Compound, Theory, Remark, Result
amorphous Zr50Cu50, r2SCAN, a learned potential made the glass; this method failed its lab check, total thermal conductivity at 100 K 1.96 W/m-K; total thermal conductivity at 150 K 2.74 W/m-K; total thermal conductivity at 200 K 3.48 W/m-K; total thermal conductivity at 250 K 4.21 W/m-K; total thermal conductivity at 400 K 6.38 W/m-K; total thermal conductivity at 500 K 7.86 W/m-K
melt-quenched amorphous zirconium-nitrogen (67 at.% Zr and 33 at.% N), r2SCAN, a learned potential made the glass; some cells are partly ordered; this method failed its lab check, total thermal conductivity at 600 K 6.86 W/m-K
amorphous Zr29Y27Cu22Ti22, r2SCAN, a learned potential made the glass; this method failed its lab check, total thermal conductivity at 600 K 8.08 W/m-K
amorphous Zr62N38, r2SCAN, a learned potential made the glass; some cells are partly ordered; this method failed its lab check, total thermal conductivity at 100 K 1.32 W/m-K; total thermal conductivity at 150 K 1.85 W/m-K; total thermal conductivity at 200 K 2.34 W/m-K; total thermal conductivity at 250 K 2.80 W/m-K; total thermal conductivity at 400 K 4.17 W/m-K; total thermal conductivity at 500 K 5.09 W/m-K